Simulation summary

CdCu₄Ti in F4̄3m, on the lattice of ZrCu4Cd by r²SCAN → bulk modulus B 109 GPa
HfGe2Si3N8 in Cc by PET-MAD-S 1.6 (machine-learned potential) → bulk modulus B 188 GPa
AgZrLaN in Cmcm by PET-MAD-S 1.6 (machine-learned potential) → bulk modulus B 81 GPa
W₄V₂C₃N₃ in P3m1 by GGA-PBEsol → bulk modulus B 375 GPa
Ag2AlGaSSe3 in P1 by r²SCAN → bulk modulus B 54 GPa
AlNi₂Ta₂ in P4/mbm by MACE-MPA-0 (machine-learned potential) → bulk modulus B 190 GPa
ZnZr₆Sb₂ in P6̄2m by PET-OMat-S (machine-learned potential) → bulk modulus B 106 GPa
CoSr₂H₅ in I4mm, on the lattice of Sr2IrH5 by r²SCAN → bulk modulus B 33 GPa
Pb5GeSn4 in R3m by PET-MAD-S 1.6 (machine-learned potential) → bulk modulus B 38 GPa
Cd₂Ba₇Li₂P₁₂O₄₀ in P1̄ by GGA-PBEsol → bulk modulus B 39 GPa
MoIn₆O₁₂ in R3̄ by GGA-PBEsol → bulk modulus B 162 GPa
Pb₄Pt₄PdNi₃ in Cm by SevenNet-l3i5 (machine-learned potential) → bulk modulus B 124 GPa
Cu₃Ni₂Y₃ in P6̄2m by MACE-MPA-0 (machine-learned potential) → bulk modulus B 72 GPa
Al₂Cu₃Co₂Nb in P3m1 by SevenNet-0 (machine-learned potential) → bulk modulus B 160 GPa
PdNi₃PtZr in Cc by EAM (force field) → bulk modulus B 193 GPa
In₂Ta₃Te₆ in R32 by PET-MAD-S 1.6 (machine-learned potential) → bulk modulus B 37 GPa